r²SCAN run on Ga2O6Ti7 in C2/m finished: bulk modulus B = 179 GPa
r²SCAN run on B2V3 in P4/mbm finished: bulk modulus B = 270 GPa
r2SCAN+U run on AgO5TeV in P2_1/c finished: bulk modulus B = 46 GPa
r²SCAN run on GeNTi6 in R-3m finished: bulk modulus B = 148 GPa
r²SCAN run on FeCo3Ge in R3m finished: bulk modulus B = 183 GPa
r2SCAN+rVV10 run on 2H-CSi finished: bulk modulus B = 230 GPa [observed: CSi (β, F-43m): bulk modulus = 220 GPa]
r²SCAN run on ClNSc2 in R-3m finished: bulk modulus B = 102 GPa
r²SCAN run on cubic double perovskite MoO6Sr2Zn, spin-paired calculation finished: bulk modulus B = 152 GPa
r²SCAN run on CInNb2 MAX phase finished: bulk modulus B = 169 GPa
r²SCAN run on AuGa5Ti6 in Immm finished: bulk modulus B = 126 GPa
r²SCAN run on Li6O7Zr2 in C2/c finished: bulk modulus B = 117 GPa
r2SCAN+rVV10 run on MgO3Zn2 in Imm2 finished: bulk modulus B = 144 GPa